PdPt2NiSiGe [No. 156], 2:2 superlattice by r2SCAN meta-GGA -> formation energy -0.48 eV per atom
NbPt3 [No. 139] by BEEF-vdW (remark: doubtful: it includes the strain energy of another functional's geometry) -> formation energy -0.62 eV per atom
NaCaSb [No. 216] by r2SCAN meta-GGA -> volume 33.3 Å³ per atom
Ta4ReWCr2 [No. 25] by DFT (PBEsol) -> density of states within about 0.4 eV of the Fermi level 0.722 states/eV per atom, highest zone-centre vibration of the computed cell 274.5 cm⁻¹